Computed values

When the reaction Cu(acac)2 → Cu(acac)* + acac* (dissociative adsorption) on bare Co(0001) (0.84 nm² cell) is calculated with r²SCAN+rVV10 (remark: a bond of the adsorbed molecule has already changed), the ZPE correction to the adsorption energy of the unreacted adsorbed state is -0.05 eV.

When the etch step H2O2(g) → H2O (near the surface, with no covalent bond to it) + O (on a further C and a further H), with the surface's C-H parted (the first reaction of H2O2 near the C-C back bond of (*C)2(*CH)CH) on diamond(100)-(2×1) surface whose dimer atoms each carry one H (1.01 nm² cell) is calculated with r²SCAN+rVV10, the ZPE correction to the adsorption energy before reaction is 0.03 eV and the zero-point vibrational energy correction to the reaction energy, separated reactants to product is 0.07 eV.

When the reaction SnCl2(g) → SnCl2* (addition to dangling bonds; the Sn atom bridges the two sites) at neighbouring atoms of two dimers in one row (bare Ge and bare Ge) on 2×1-reconstructed clean Ge(001) (2.56 nm² cell) is calculated with r²SCAN+rVV10 (remark: one of the step's bonds has already formed), the ZPE correction to the adsorption energy of the unreacted adsorbed state is 0.03 eV.

We ran r²SCAN+rVV10 on the reaction O-H* + InMe2(dmp) → O-InMe(dmp)* + CH4 (first ligand exchange; dmp = 3-dimethylaminopropyl) on hydroxylated Al2O3(0001) of the α phase, with 15.3 bridging OH groups per nm² (1.37 nm² cell) (remark: a bond of the adsorbed molecule has already changed) and found that its ZPE correction to the pre-reaction adsorption energy is 0.03 eV.

We ran r²SCAN+rVV10 on the ligand transfer O* + TiF4 → O-TiF3* + F*, which hands F to a top Sn atom (originally bonded to 5 O) on pristine rutile SnO2(110) (1.29 nm² cell) (remark: sensitive to the slab's thickness) and found that its ZPE correction to the adsorption energy before reaction is 0.04 eV and its zero-point vibrational energy correction to the reaction energy, separated reactants to product is 0.03 eV.

When the etch step *Zn + *SH + HBr(g) → *Zn-Br + H2S(g) (HBr turning SH into H2S; once the site has reacted with 1 HBr) on zb-ZnS(110), bare (1.22 nm² cell) is calculated with r²SCAN+rVV10, the ZPE correction to the adsorption energy before reaction is 0.01 eV and the difference in zero-point vibrational energy between the separated products and the separated reactants is 0.00 eV.

When the reaction ZrCp(NMe2)3 → Zr(C5H5)(NMe2)2* + NMe2* (dissociative adsorption) on bare TiN(100) (1.16 nm² cell) is calculated with r²SCAN+rVV10 (remark: its electronic state is in doubt), the ZPE correction to the adsorption energy of the unreacted adsorbed state is 0.04 eV and the zero-point vibrational energy (ZPVE) correction to the reaction energy of the product relative to the separated reactants is 0.01 eV.

When the etch step *InF + F2(g) → *InF-F + F (on 1 As), where F is shared with In (F2 splitting its F-F bond; once the site has reacted with 1 F2) on clean (110) surface of InAs (1.57 nm² cell) is calculated with r²SCAN+rVV10, the ZPE correction to the adsorption energy before reaction is 0.02 eV and the zero-point vibrational energy correction to the reaction energy, separated reactants to product is 0.03 eV.